DFT results

We ran ωB97X-D3(BJ) on gaseous Pd(OH)(dmap) (name: (1-dimethylamino-2-propoxo)(hydroxo)palladium) and found that its stockholder (Hirshfeld) charge on Pd is 0.66 e, its hydroxo ligand Hirshfeld charge q(OH) is -0.43 e and its Hirshfeld charge on the 1-dimethylamino-2-propoxo ligand is -0.23 e.